Simulation summary

Crystal, Case, Method, Remark, Result
peroxide center from intrinsic hole trapping in amorphous InGaZnO4 (q = +2), "on atoms within a few Å of an O site at the top of the valence band, originally bonded to Zn at 1.97 Å, Ga at 1.99 Å, In at 2.13 Å, Zn at 2.16 Å", DD-PBE0, "a learned potential made the glass; not checked against measurements, and a related check on crystals missed; a single hole may be bound too weakly; one site in one model", U_eff -1.26 eV
interstitial C near SiO2 on the (0001) and (000-1) faces of 4H-SiC, "Si face ((0001)) of 4H-SiC under SiO2, 0.5 Å into the 4H-SiC from interface 1, q = +2: bonded to 2 C + 1 Si, q = -2: bonded to 1 C + 3 Si", HSE06, one site in one model; a lower state of another sort isn't counted; this method missed its lab check, defect effective U parameter centered on charge state 0 1.06 eV